When a neutral Se vacancy (site 7 of 8) in Nb2WMoSe8 (P1) (24-atom cell) is calculated with optB88-vdW (remark: doubtful: the cells may differ in a second way, such as a distortion that only some of them made, so their differences needn't come from the stated change), the near-Fermi-level density of states (DOS, window half-width ≈ 0.4 eV) is 0.407 states/eV per atom. When a Eu2O2S(10-11) slab (P-3m1, #164) (film 11.9 angstroms in thickness) is calculated with r2SCAN, the near-Fermi-level density of states (DOS, window half-width ≈ 0.2 eV) is 0.635 states/eV per atom, the near-EF spin polarization is 99.98 % and the max. atomic spin moment ms is 6.167 μB. When B4CO4 (I-4, #82) is calculated with PBEsol, the bulk modulus B is 258 GPa. When Zn3CdAs4O14 (P1) is calculated with PBEsol, the computed E_gap is 1.76 eV. We ran PET-OMat-S (machine-learned potential) on the (001) face of yttrium hafnium antimonide YHfSb (P4/nmm, #129) (film 8.1 angstroms in thickness) and found that its surface energy is 0.67 J/m2. When Fe3Co2PtNi6 (P3m1) is calculated with r2SCAN, the formation energy from the elements is 0.02 eV atom⁻¹. When dhcp iron(I) hydride is calculated with PBEsol, the cell volume per atom is 6.3 Å³/atom. When the (10-10) face of La3Pt2NiSn3 intermetallic (P-62m, #189) (film 19.7 angstroms in thickness) is calculated with PBEsol, the electron work function is 2.89 eV. When germanium substituting for boron (next to 2 P and 2 Sb) in B4P2AsSb (Pmm2, #25) (substitution level 1/16) is calculated with PBEsol, the substitution energy is 2.21 eV. When a neutral iron vacancy in iron cobalt tin nitride Fe2CoSnN (P4/mmm, #123) (30-atom cell, μi = μi(pure element)) is calculated with SevenNet-l3i5 (machine-learned potential), the defect formation energy is 0.41 eV. When the (100) surface of NaBGeO4 (I-4) (4.8 Å film) is calculated with HSEsol+SOC, the computed E_gap is 5.98 eV. We ran HISS on an isolated sheet of diindium pentatelluride (C2/m, #12) (thickness of 4 layers) and found that its computed E_gap is 1.47 eV. We ran PET-OMAD-S (machine-learned potential) on the (10-10) surface of YCu3Ga2 (P63/mmc) (7.1 Å film) and found that its surface energy is 1.59 J/m2. We ran PBEsol on the (10-10) face of IrNi5 intermetallic (P-62m, #189) (film 7.5 angstroms in thickness) and found that its magnetic moment is 0.67 μ_B/atom. When a neutral palladium vacancy in SrPd4Ag intermetallic (F-43m, #216) (24 atoms/cell) is calculated with HSEsol, the near-Fermi-level density of states (DOS, window half-width ≈ 0.4 eV) is 0.494 states/eV per atom. When a neutral indium vacancy in lanthanum indium oxide La3InO3 (C2/m, #12) (28-atom cell, μi = μi(pure element)) is calculated with r2SCAN+D3(BJ)-ATM, the defect formation energy is 2.04 eV. We ran r2SCAN on a neutral N interstitial in Mg14InGa (P4/mmm) (64-atom cell) and found that its largest host-atom relaxation distance is 0.124 Å. When the (010) surface of GaAlBAs3 (Cm) (9.4 Å film) is calculated with LDA, the E_vac − E_CBM is 4.58 eV. When copper substituting for molybdenum in MoAl5 intermetallic (R-3c, #167) (substitution level 1/8) is calculated with PBEsol, the near-Fermi-level density of states (DOS, window half-width ≈ 0.4 eV) is 0.314 states/eV per atom. We ran HSE06 on MgAl11N8As4 (Cm, #8) (closely spaced impurity pair) (remark: doubtful: it includes the strain energy of another functional's geometry) and found that its energy of the pair relative to the two isolated defects is 1.016 eV. We ran GW (G0W0 from PBEsol) on B2NP (Pmn21) and found that its computed E_gap is 0.93 eV. When a (100)-oriented film of Mn2Pt5Zn intermetallic (roughly 8 Å in thickness, corresponding to a {110} face of the cubic parent) is calculated with r2SCAN, the magnetic moment is 1.18 μ_B/atom. We ran SCAN+rVV10 on a neutral mercury-on-tellurium antisite (site 3 of 3) in Hg7STe6 (I-4m2, #119) (28-atom cell, μi = μi(pure element)) (remark: doubtful: it includes the strain energy of another functional's geometry) and found that its defect formation energy is 1.56 eV. When indium substituting for vanadium in cesium vanadium bromide Cs2VBr6 (Fm-3m, #225) (substitution level 1/4) is calculated with PBEsol, the total magnetic moment per cell is 2 μB and the max. atomic spin moment ms is 0.753 μB.